Calculated properties

Q: What does r2SCAN give for Pd substituting for Ru (13-fold site) in Ti2Ta2NbRu5 [P4/mmm] (1 in 20) (remark: doubtful: the result may have an error that comes from the set-up or the analysis)?
A: The doped-site bond distance d<sub>avg</sub>, averaged over the 13 nearest neighbours is 2.944 Å.